Compound; Space group; System; Functional; Remark; Result
B2 WMo; No. 221; -; DFT-r2SCAN; -; "average phonon frequency of the W atoms 148 cm-1; average phonon frequency of the Mo atoms 218 cm-1"
Ba2CuO2Se; P4/mmm; -; DFT-r2SCAN; may be too low, without LO-TO splitting; maximum phonon frequency 439 cm-1
cubic Cr4SnSe8; No. 216; temp. 300 K; DFT-r2SCAN; "metallic, and in good metals electrons carry most of the heat; the lattice part leaves out scattering by electrons, so may be too high"; "κ_L 7.0 W/m-K; κ_lat without phonon-isotope scattering 7.1 W/m-K; lattice thermal conductivity κ_L for 100 nm grains 3.4 W/m-K; phonon thermal diffusivity 4.2 mm²/s; ρc_v 1.66 MJ/(m³ K); anharmonic linewidth/frequency (heat-capacity-weighted, %) 0.84"
monoclinic ScGa7N8; No. 8; -; DFT-r2SCAN; without LO-TO splitting; highest Γ-point phonon frequency 711 cm-1